Simulation summary

Task: estimate the ωB97M-V//ωB97X-D3(BJ) result for the gas-phase dissociative electron attachment e⁻ + TiCpH2 → TiH2 + Cp⁻ (remark: not checked against measurements; unsure, as CCSD(T) disagrees).
Answer: thermochemical onset at 0 K 2.26 eV

Task: estimate the ωB97M-V//ωB97X-D3(BJ) result for OH⁻ formation from FeO(OH) by gas-phase DEA with loss of neutral FeO (remark: not checked against measurements; a ground state's spin is unsure).
Answer: thermochemical onset at 0 K 2.07 eV

Task: estimate the CCSD(T)//ωB97X-D3(BJ) result for the gas-phase ion-pair formation e⁻ + InMe(OSiH3) → InMe⁺ + SiH3O⁻ + e⁻ (remark: not checked against measurements).
Answer: thermochemical onset at 0 K 6.95 eV

Task: estimate the PBE0-D3(BJ)//ωB97X-D3(BJ) result for the gas-phase dissociative electron attachment e⁻ + InMe(O2CH) → InMe + O2CH⁻ (remark: not checked against measurements).
Answer: thermochemical onset at 0 K -0.44 eV